DFT results

1. the reaction Ru(cyclo[C(CHCH3)CHCHCHCH])* → Ru* + cyclo[C(CHCH3)CHCHCHCH]* on Ru/Si-terminated CsCl-type RuSi(110): RPBE//rev-vdW-DF2 intrinsic activation energy of the surface step, from the adsorbed reactant 2.21 eV
2. H-transfer step from adsorbed CHCHCHCHCHO to the Ru(0001) surface, CHCHCHCHCHO* → CHCHCCHCHO* + H*: optB88-vdW//rev-vdW-DF2 (remark: the same calculation in rev-vdW-DF2 missed its lab check) intrinsic activation energy of the surface step, from the adsorbed reactant 0.38 eV
3. surface reaction B2* → 2 B* over the Si-terminated (111) plane of CoSi2: optB88-vdW//rev-vdW-DF2 (remark: the same calculation in rev-vdW-DF2 missed its lab check; the saddle has no imaginary mode on a rigid slab; the barrier may be too low, as DFT didn't follow the whole path) intrinsic activation energy of the surface step, from the adsorbed reactant 1.58 eV
4. F atom transfer from adsorbed SiClF to the Si-terminated NiSi2(111) surface, leaving SiCl*: optB88-vdW//rev-vdW-DF2 (remark: the same calculation in rev-vdW-DF2 missed its lab check) intrinsic activation energy of the surface step, from the adsorbed reactant 0.68 eV
5. the reaction Al(C2H5)(Cp)* → Al(Cp)* + C2H5* on Al-terminated γ-TiAl(110): rev-vdW-DF2 (remark: this method missed its lab check; the saddle has no imaginary mode on a rigid slab) intrinsic activation energy of the surface step, from the adsorbed reactant 0.03 eV
6. the reaction SiClI* → SiCl* + I* on Si-terminated MnP-type RhSi(011) (axes b < a < c): RPBE//rev-vdW-DF2 intrinsic activation energy of the surface step, from the adsorbed reactant 0.29 eV
7. cyclo[CH2CH2CHCHCH2CHCHCH]* → cyclo[CCH2CH2CHCHCHCH2CH]* + H* on Al/Ir-terminated IrAl(110): r²SCAN+rVV10//rev-vdW-DF2 (remark: the same calculation in rev-vdW-DF2 missed its lab check) intrinsic activation energy of the surface step, from the adsorbed reactant 0.38 eV
8. RhCl(CO)2* → Rh(CO)2* + Cl* on Rh(111) precovered with 6.0 CH3/nm², 1.01 nm² surface supercell: RPBE//rev-vdW-DF2 (remark: the layer rearranges into a higher form than its reference, and a lower one may exist; the search may have missed a lower arrangement of the layer) intrinsic activation energy of the surface step, from the adsorbed reactant 0.34 eV, E_TS − E(gas-phase reactant) -0.65 eV, ΔE_a,app (covered − clean), with gas-phase reference states 1.07 eV
9. the reaction Mo(NH)Br3* → Mo(NH)Br2* + Br* on Mo/N-terminated β-Mo2N(001): optB88-vdW//rev-vdW-DF2 (remark: the same calculation in rev-vdW-DF2 missed its lab check; the program warned about an electronic state) intrinsic activation energy of the surface step, from the adsorbed reactant 0.24 eV
10. dissociation of adsorbed CH3CH2CH2CH2 into adsorbed CH3CH2CH2CH and H on the N/Ti-terminated TiN(100) surface: rev-vdW-DF2 (remark: this method missed its lab check) intrinsic activation energy of the surface step, from the adsorbed reactant 1.90 eV
11. the reaction cyclo[CH(O)CH2CH2CHCHCH2CH2CH]* → cyclo[CCH(O)CH2CH2CHCHCH2CH2]* + H* on Ir(111): rev-vdW-DF2 (remark: this method missed its lab check) intrinsic activation energy of the surface step, from the adsorbed reactant 0.22 eV
12. reaction cyclo[C(CH2CH3)(SiH3)CHCHCHCH]* → cyclo[C(CH2CH3)(SiH2)CHCHCHCH]* + H* on Ni/Si-terminated NiSi(010) (axes b < a < c): optB88-vdW//rev-vdW-DF2 (remark: the same calculation in rev-vdW-DF2 missed its lab check) intrinsic activation energy of the surface step, from the adsorbed reactant 0.07 eV, E_TS − E(gas-phase reactant) -2.43 eV